Computed values

Task: estimate the optB86b-vdW on r2SCAN geometries result for rhodium diffusion via vacancies in IrAl (Pm-3m, #221) (replacing iridium, with an iridium-site vacancy as its partner) (remark: not checked against measurements; an upper bound; activation energies built on it missed their lab check).
Answer: migration barrier in all three dimensions 4.56 eV and maximum saddle-point energy of the dopant-moving jumps, with the lowest dopant–vacancy pair as zero 4.35 eV

Q: What does r2SCAN + T-matrix give for a titanium atom occupying a carbon lattice site (Ti_C) in 4H-SiC (P6_3mc, #186) (4H, hexagonal C site, q=+1, 1 unpaired e⁻, Ti displaced into a vacancy–interstitial pair-like geometry) (remark: not checked against measurements; the defect's scattering is probably a little low; a charged defect's resonance can depend on the cell's size; leaves out scattering by the defect's spin or reorientation)?
A: The frequency of the lowest phonon-scattering resonance, sharp or broad, determined from scattering phase shifts is 5.1 THz.